First-principles data

- Pb3Sc4O12 (lead scandium oxide) (No. 146): r2SCAN volume 12 Å³ per atom
- Zr4Ge3Si5 (No. 119): r2SCAN volume 17 Å³ per atom
- Na2IrB (sodium iridium boride) (No. 71): r2SCAN volume 20 Å³ per atom
- GdHf6TaO16 (gadolinium hafnium tantalum oxide) (No. 1): r2SCAN volume 12 Å³ per atom